Within HSE06+D3(BJ), S6 Sn1 Ta1 Zr1 (space group P3m1) (external pressure of 3 GPa) is found to have a N(E) within ~0.2 eV of EF of 0.220 states/eV per atom.